Calculated properties

Crystal & System & Functional & Remark & O 1s binding energy shift without final-state effects, relative to the O average in the defect-free film [eV] & Initial-state oxygen 1s core-electron binding energy minus that of the same atom without the defect [eV] \\
\hline
melt-quenched amorphous InGaZnO$_{4}$ (quench rate 3 K/ps) & O atom (bonded to 2 In and 1 Ga; 3.44 Å from the defect) at an O vacancy (charge 0; the missing O was bonded to 1 In and 2 Ga; nearest metals Ga at 1.7 Å, In at 1.9 Å, Ga at 2.4 Å, In at 3.3 Å and Ga at 3.4 Å) & r²SCAN & not checked against measurements; a learned potential made the glass; with the core hole its sign may differ & 0.04 & -0.07 \\
amorphous phase of In-Ga-Zn-O with 2:1:1 cation stoichiometry & O atom (bonded to 4 In; 3.88 Å from the defect) at an O vacancy (charge 0; the missing O was bonded to 3 In and 1 Zn; nearest metals Zn at 1.7 Å, In at 2.1 Å, In at 2.1 Å, In at 2.6 Å and In at 3.5 Å) & r²SCAN & not checked against measurements; a learned potential made the glass; with the core hole its sign may differ & -0.24 & -0.06 \\
amorphous phase of In-Ga-Zn-O with 4:2:3 cation stoichiometry & O atom (of a hydroxyl; neighbours In at 2.17 Å (which has 5 O), In at 2.32 Å (6 O), In at 2.43 Å (5 O); H at 0.977 Å; 0.98 Å from the defect) at an O vacancy holding two H (charge +2; as one H on metal and a hydroxyl; the missing O was bonded to 3 In; nearest metals In at 2.1 Å, In at 2.5 Å, Zn at 2.8 Å, In at 2.9 Å and Zn at 3.4 Å) & r²SCAN & not checked against measurements; a learned potential made the glass; without the cell's charged background, about 0.2 eV higher per unit of positive charge; with the core hole its sign may differ & 1.01 & 1.48 \\